Calculated properties

With HSE06, we obtain for a (10-11) slab of Zn4AgAu2 (R-3m) (7.4-Å-thick slab) (remark: doubtful: it includes the strain energy of another functional's geometry) a surface energy of 0.97 J/m². With r2SCAN, we obtain for a (001) slab of Bi2CaO4 (C2/m) (12.2-Å-thick slab) a surface energy of 0.26 J/m². Calculations on the (100) surface of LaCoSb2 (P4/nmm) (4.3 Å film) with PBEsol yield a surface energy of 0.84 J/m². Calculations on a (001) slab of Ga5CuPd6 (P2/m) (18.4-Å-thick slab) with HSE06 (remark: doubtful: it includes the strain energy of another functional's geometry) yield a surface energy of 0.99 J/m². Calculations on a (100) slab of In2Se5 (I4/m) (10.9-Å-thick slab) with MS0 (remark: doubtful: it includes the strain energy of another functional's geometry) yield a surface energy of 0.16 J/m². Calculations on a (010) slab of TaInBaO5 (C2/c) (9.7-Å-thick slab) with r2SCAN yield a surface energy of 2.01 J/m². Calculations on a (100) slab of FeEuO3 (Pnma) (10.7-Å-thick slab) with PET-OMat-S (machine-learned potential) (remark: not the ground state) yield a surface energy of 0.86 J/m². With LDA, we obtain for a (0001) slab of Rh3Ru4 (P6_3/m) (6.4-Å-thick slab) (remark: doubtful: it includes the strain energy of another functional's geometry) a surface energy of 3.14 J/m². Calculations on a (110) slab of In4Pd5Hf (P4/mmm) (7.0-Å-thick slab) with HISS (remark: doubtful: it includes the strain energy of another functional's geometry) yield a surface energy of 1.10 J/m². Calculations on a (10-10) slab of NiAs-type barium oxide (P6_3/mmc) (6.5-Å-thick slab) with HISS (remark: doubtful: it includes the strain energy of another functional's geometry) yield a surface energy of 0.63 J/m². Calculations on a (001) slab of AlNi4 (Imma) (11.9-Å-thick slab) with HSE06 (remark: doubtful: it includes the strain energy of another functional's geometry) yield a surface energy of 1.77 J/m². Calculations on a (10-11) slab of omega-phase titanium (11.4-Å-thick slab) with r²SCAN+rVV10 yield a surface energy of 2.42 J/m². Experiment gives Ti (phase not stated) a mean surface energy of 1.7 J/m² (high temperature, printed temperature unit doubtful). With PET-OMat-S (machine-learned potential), we obtain for the (11-20) surface of Hf2N2Se (P63/mmc) (7.2 Å film) a surface energy of 1.24 J/m². Calculations on a (110) slab of Pt5YMg4 (P4/mmm) (9.4-Å-thick slab) with MACE-MPA-0 (machine-learned potential) yield a surface energy of 0.95 J/m². With PBEsol, we obtain for a (111) slab of L12 SnPt3 (Pm-3m) (9.3-Å-thick slab) a surface energy of 1.50 J/m². With GAM, we obtain for a (0001) slab of In2Mg7 (P-31m) (7.8-Å-thick slab) a surface energy of 0.92 J/m².